Computed values

Calculations on [Sn(NH3)3(H2O)2]²⁺(aq) (roughly square pyramidal, singlet) with ωB97M-V/SMD//B3LYP-D4 with no outer waters yield a lowest Wiberg bond order from Sn to ammonia of 0.42, a highest Wiberg bond order from Sn to ammonia of 0.47, a lowest Wiberg bond order from Sn to water of 0.13 and a highest Wiberg bond order from Sn to water of 0.14.